Computed values

DFT-PBE predicts that a Zn5SSe3Te(010) slab (space group Imm2, orthorhombic) (8.0 Å film) has a CBM depth below vacuum of 3.3 eV.

DFT (r2SCAN) gives a nanosheet of InAlSeTe (space group P3m1, trigonal) (2 layers) (remark: doubtful) a CBM depth below vacuum of 3.9 eV.

WC predicts that a La2YLuO6(11-20) slab (space group P3m1, trigonal) (3.8 Å film) has a CBM depth below vacuum of 1.0 eV.

LAK gives an ordered AlAs0.5Sb0.5(11-20) slab (space group R3m, rhombohedral) (12.7 Å film) a CBM depth below vacuum of 4.0 eV.

PW91 predicts that an In2Ga2PAs3(010) slab (space group Cm, monoclinic) (6.2 Å film) has a CBM depth below vacuum of 4.6 eV.

DFT-PBE predicts that the (010) surface of MgCdZn2O4 (space group Cm) (6.8 Å film) has a CBM depth below vacuum of 4.4 eV.

HSE06@PBE predicts that a (100) film of GaAlO3 (about 12 Å thick (on the ordered crystal's own axes), with In for the outermost Al) has a CBM depth below vacuum of 4.0 eV.

DFT-PBEsol predicts that an ordered Mg0.5Zn0.5Se(11-20) slab (space group P3m1, trigonal) (8.2 Å film) has a CBM depth below vacuum of 3.7 eV.

DFT-PBEsol gives the (100) surface of In2NAs (space group Pmn21) (3.9 Å film) a CBM depth below vacuum of 3.3 eV.

PBEsol+U predicts that a TaVO5(001) slab (space group P21/m, monoclinic) (12.4 Å film) has a CBM depth below vacuum of 5.1 eV.

DFT-PBEsol gives a GeSi2N4(010) slab (space group P21/m, monoclinic) (7.4 Å film) a CBM depth below vacuum of 4.8 eV.

DFT (r2SCAN) predicts that an InAl2Sb3(11-20) slab (space group P3m1, trigonal) (4.4 Å film) has a CBM depth below vacuum of 3.6 eV.

DFT-PBE predicts that the (010) surface of Sn3Ge3SeS2Te3 (space group Cm) (6.2 Å film) has a CBM depth below vacuum of 4.0 eV.

TPSS predicts that a (10-10)-oriented slab of GaN (about 8 Å thick, with In for the outermost Ga) has a CBM depth below vacuum of 4.3 eV.

DFT-PBE predicts that an Y2ScAlN4(11-20) slab (space group R3m, rhombohedral) (6.6 Å film) has a CBM depth below vacuum of 2.0 eV.

revPBE gives a nanosheet of Bi3SbSe2Te4 (remark: doubtful) a CBM depth below vacuum of 4.3 eV.

DFT-PBEsol gives an ordered In0.5Ga0.5N(010) slab (space group Cm, monoclinic) (8.4 Å film) a CBM depth below vacuum of 4.7 eV.

HSE06@PBE predicts that an α-LiAlO2(11-20) slab (space group R-3m, rhombohedral) (4.2 Å film) has a CBM depth below vacuum of 2.4 eV.

DFT-PBEsol predicts that a (0001)-oriented slab of GeO2 (about 10 Å thick) has a CBM depth below vacuum of 5.1 eV.

DFT (LDA) predicts that an ordered Sn0.25Si0.75(11-20) slab (space group P3m1, trigonal) (8.1 Å film, hydrogen-capped) has a CBM depth below vacuum of 3.4 eV.

HSE06@PBE gives a Mg2AsI(11-20) slab (space group P3m1, trigonal) (8.2 Å film) a CBM depth below vacuum of 3.4 eV.

DFT-PBE gives a (100)-oriented slab of ordered GaP0.5As0.5 (about 8 Å thick ({11-20} on the underlying hexagonal axes), with Sb for the outermost As) a CBM depth below vacuum of 3.8 eV.

rev-vdW-DF2 predicts that a nanosheet of NiTiCl6 (space group R3, rhombohedral) (1 layer) has a CBM depth below vacuum of 5.8 eV.

DFT (LDA) predicts that the (110) facet of periclase (MgO) (17.9 Å film) has a CBM depth below vacuum of 2.4 eV. In experiments on MgO (Fm-3m), the electron affinity is 1 eV.